First-principles data

compound  functional  E − E_2H [meV/atom]
3R-WS2  GFN1-xTB (tight binding)  -1.13